Calculated properties

Q: What does r2SCAN give for HfPd4Al5 (space group P4/mmm)?
A: The resistivity times mean free path along worst axis is 15.9 ×10⁻¹⁶ Ω m².

Q: What does r²SCAN+U give for CoSc2TiO6 (space group R3)?
A: The mean Bader basin volume (Co) is 9.5 Å³, the mean Bader basin volume (Sc) is 8.4 Å³, the mean Bader basin volume (Ti) is 6.9 Å³ and the mean Bader basin volume (O) is 12.8 Å³.